## Hf2Ni2Sn (P4/mbm)
RPBE results
remark: not checked against measurements; the phonons aren't converged; the lattice has imaginary phonons at 295 K in one or more functionals
ρλ along the a axis at constant λ: 37.6 ×10⁻¹⁶ Ω m²
ρλ along the c axis at constant λ: 8.38 ×10⁻¹⁶ Ω m²
directionally averaged resistivity–mean free path product, constant-λ approximation: 17.4 ×10⁻¹⁶ Ω m²

## WRh3 (P63/mmc), r2SCAN structure
HSE06 results
ρλ along the a axis at constant λ: 12.9 ×10⁻¹⁶ Ω m²
ρλ along the c axis at constant λ: 8.45 ×10⁻¹⁶ Ω m²
resistivity-mean free path product ρλ in the constant-λ approximation (from the orientationally averaged conductivity): 11.0 ×10⁻¹⁶ Ω m²

## Ru3Al2B2 (Cmmm), r2SCAN-relaxed structure, c < a < b
r2SCAN + SOC results
ρλ along the a axis at constant λ: 13.5 ×10⁻¹⁶ Ω m²
ρ₀λ product along b (constant mean free path approximation): 22.2 ×10⁻¹⁶ Ω m²
ρλ along the c axis at constant λ: 11.9 ×10⁻¹⁶ Ω m²
resistivity-mean free path product ρλ in the constant-λ approximation (from the orientationally averaged conductivity): 14.8 ×10⁻¹⁶ Ω m²

## Zr2Ni2Sn (P42/mnm), r2SCAN-optimized geometry
HSE06 results
ρλ along the a axis at constant λ: 37.5 ×10⁻¹⁶ Ω m²
ρλ along the c axis at constant λ: 21.0 ×10⁻¹⁶ Ω m²
resistivity-mean free path product ρλ in the constant-λ approximation (from the orientationally averaged conductivity): 29.7 ×10⁻¹⁶ Ω m²